Simulation summary

Na3Sc2InS6 (space group C2/m) | DFT (r2SCAN) | ΔE_hull 17 meV per atom | cohesive energy Ec 4.31 eV/atom | density 3.15 g/cm³
CrTa4S8 (space group P63/mmc) | DFT (r2SCAN) | mean atomic volume 17.9 Å^3/atom
Cr₅Sb₄ (space group I4/m) | DFT (r2SCAN) | PDOS(EF) of chromium 3d orbitals per eV per atom of Cr 0.53 | PDOS(EF) of antimony 5s orbitals per eV per atom of Sb 0.027 | PDOS(EF) of antimony 5p orbitals per eV per atom of Sb 0.36
NaIn(SeO₄)₂ (space group C2/m) | r2SCAN shifted to the HSE06 gap | threshold energy for direct absorption of 1 per micrometer 5.40 eV | theoretical E_onset − Eg 0.91 eV | threshold energy for direct absorption of 10 per micrometer 6.06 eV | α at 589 nm (direct transitions only) 0.00 per μm | ideal solar conversion efficiency of a 0.5 micron thick PV cell without phonon-assisted absorption 0.0 %
InTi₅Se₈ (space group C2/m) | hybrid DFT (HSE06) | theoretical bandgap energy 0.50 eV
BaAg2Sn2 (space group I4/mmm), 119Sn Mössbauer spectrum | DFT (r2SCAN) | Sn isomer shift relative to CaSnO₃ or SnO₂ 2.29 mm/s | quadrupolar splitting for Sn 1.30 mm/s | EFG Vzz (Sn) -15.7 ×10²¹ V/m² | η of the EFG at Sn 0.00
La₆In₅Al (space group Immm) | DFT (r2SCAN) | PDOS(EF) of lanthanum 5d orbitals per eV per atom of La 0.50 | PDOS(EF) of lanthanum 4f orbitals per eV per atom of La 0.052 | PDOS(EF) of indium 5s orbitals per eV per atom of In 0.034 | PDOS(EF) of indium 5p orbitals per eV per atom of In 0.17 | PDOS(EF) of aluminum 3p orbitals per eV per atom of Al 0.20
Ca2La2Y (space group P-3m1) | DFT (r2SCAN) | formation energy per atom 0.02 eV/atom
Na3Mn2PuO6 (space group C2/m) | r2SCAN+U | electron occupation of the 2p subshell per oxygen atom 5.0 | mean energy of the filled oxygen 2p states measured from the valence band edge -3.26 eV
NiAgBi₂ (space group P3̄m1) | DFT (r2SCAN) | mean atomic volume 22.6 Å^3/atom
NbPo₂ (space group R3m) | r2SCAN+rVV10 | imaginary part of the dielectric constant due to interband transitions at 0.5 eV 7.3 | imaginary part of the dielectric constant due to interband transitions at 0.75 eV 12 | imaginary part of the dielectric constant due to interband transitions at 1 eV 10 | imaginary part of the dielectric constant due to interband transitions at 1.25 eV 8.0 | imaginary part of the dielectric constant due to interband transitions at 1.5 eV 8.3 | imaginary part of the dielectric constant due to interband transitions at 2 eV 8.0
Ba₃Sr₅Cu₆Co₂O₂₄ (space group Cm) | DFT (r2SCAN) | Js 0.023 T | spin polarisation at the Fermi level -25 %
CaYAu₃ (space group Cmcm) | DFT (r2SCAN) | Re εr at 633 nm wavelength -6.2 | imaginary part of the dielectric constant at a wavelength of 633 nm 9.8
LaNi9Zn2 (space group P4/mbm) | DFT (r2SCAN) | modulus of the zinc nuclear quadrupole coupling e²Qq/h 3.36 MHz | Zn NQR frequency ν_NQR (highest line) 0.951 MHz
C13H14ClN (space group P21) | r2SCAN+rVV10 | mean atomic volume 9.8 Å^3/atom
Sc6AuAl5 (space group Cmmm) | DFT (r2SCAN) | bare Drude plasma energy 2.87 eV | minimum unscreened plasma energy over polarizations 2.26 eV | energy of the lowest-lying plasmon 13.97 eV | Q_LSP (−ε′/ε″) at 633 nm 0.07 | solar absorptance of an opaque sample 44 % | luminous transmittance of a 10 nm thick film 23 %